{"formula": "PtAuPb2", "sg": "P-3m1", "xc": "r²SCAN", "mean distance to the nearest neighbour [Å]": 2.818, "lattice constant a [Å]": 4.493, "lattice constant c [Å]": 5.505, "mean distance from the Pb site to its 6 nearest neighbours [Å]": 2.938}
{"formula": "Cs3MoO8", "sg": "I-42m", "xc": "HSE", "remark": "doubtful: it includes the strain energy of another functional's geometry", "formation energy [eV/atom]": -1.19}
{"formula": "LaMnSbO6", "sg": "P312", "xc": "GGA-PBEsol", "formation energy [eV/atom]": -2.27}
{"formula": "Nb5MoSi2", "sg": "P-4m2", "xc": "GGA-PBEsol", "density [g/cm³]": 8.083, "mean distance to the nearest neighbour [Å]": 2.571, "lattice constant a [Å]": 5.019, "lattice constant c [Å]": 5.028, "mean distance from the Nb site to its 14 nearest neighbours [Å]": 2.919}
{"formula": "TlOBr", "sg": "Pmmn", "xc": "PBEsol+D3(BJ)", "volume [Å³/atom]": 21.8}
{"formula": "TiNiAgAl", "sg": "F-43m", "xc": "PET-OMat-S (machine-learned potential)", "remark": "without LO-TO splitting", "highest zone-center phonon [cm-1]": 320}
{"formula": "CdSnTe2", "sg": "P4/mmm", "xc": "r²SCAN", "volume [Å³/atom]": 30.0}
{"formula": "MnTeS2", "sg": "R-3m", "case": "+2% biaxial strain in the (0001) plane", "xc": "GGA-PBEsol", "strain normal to the (0001) plane [%]": -1.034}
{"formula": "FeAlSn", "sg": "I4mm", "case": "same cell size and shape as FeAlGe", "xc": "r2SCAN+SOC", "magnetic moment [μB/atom]": 0.33}
{"formula": "MgCd4S4Se", "sg": "Imm2", "xc": "LDA", "calculated smallest direct gap [eV]": 0.963}
{"formula": "SnSi3O8", "sg": "Immm", "xc": "GGA-PBEsol", "electron effective mass [m_e]": 0.34}
{"formula": "Ba2Au2Zn", "sg": "C2/m", "case": "+1.6% biaxial strain in the (001) plane", "xc": "HSE", "density of states within about 0.2 eV of the Fermi level [states/eV per atom]": 0.579}